| Crystal | Space group | Method | Volume per atom [Å³/atom] |
|---|---|---|---|
| C12H20CoN2O12 | P-1 | r2SCAN+U+rVV10 | 8.6 |
| CsBr2Cl4 | I-42d | r2SCAN+rVV10 | 32.0 |
| Zr2Fe2RhIrAl2 | P-4m2 | r²SCAN | 14.7 |
| Zr3Co2Zn9 | Immm | r²SCAN | 15.3 |